Computed values

Crystal; Theory; Enthalpy change from reactants to products at 298 K [kJ mol⁻¹]
reaction of BH2Br with H2 to form BH3 and HBr in the gas phase; PW6B95-D3(BJ)//ωB97X-D3(BJ); 81.2